Calculated properties

crystal, space group, case, functional, remark, smallest-magnitude principal value of the ¹⁷O hyperfine tensor [MHz], oxygen-17 hyperfine interaction tensor eigenvalue with the middle absolute value [MHz], ¹⁷O principal hyperfine coupling constant (largest in magnitude) [MHz], core contribution to the ¹⁷O Fermi contact term [MHz]
alpha-Al2O3, R-3c, "zirconium–carbon defect pair (Zr_Al–C_Al), charge +1, spin 1/2, about C3 symmetry, nucleus: O with 2 Al at 1.77 to 1.80 Å and 1 Zr at 2.00 Å, 2.66 Å from the atom with the most spin, mean of 3 alike", DFT-HSE06, this charge is never the stable one, -3.29, -3.37, -12.9, 2.13
MgO (magnesium oxide), -, "hydrogen–nitrogen defect pair (H_i–N_O), charge +1, spin 1/2, about Cs symmetry, nucleus: O with 6 Mg at 2.10 to 2.16 Å and 1 H at 2.15 Å, 2.91 Å from the atom with the most spin, mean of 2 alike", DFT-HSE06, -, 1.40, 1.49, -10.3, 3.02